First-principles data

Within transition-state theory on optB88-vdW//r²SCAN+rVV10 (no better than guessing on published processes), the initial uptake of bis(tert-butylimido)bis(dimethylamido)molybdenum with no inhibitor on bare C54-TiSi2(001) versus amorphous SiO2 with 4.1 OH per nm² (precursor at 10 Pa) (remark: r2SCAN+rVV10 missed its lab check on sticking probabilities; first steps on ideal surfaces, not a film's selectivity; one patch of a glass that a learned potential made; the slab has a lower form; this approach missed its lab check on selectivity; uptake on SiO2 may be too high; uptake on TiSi2(001) may be too high) is found to have a decades of uptake selectivity, TiSi2(001) over SiO2, at 150 °C of 0.0, a decades of uptake selectivity, TiSi2(001) over SiO2, at 250 °C of 0.0 and a decades of uptake selectivity, TiSi2(001) over SiO2, at 350 °C of 0.0.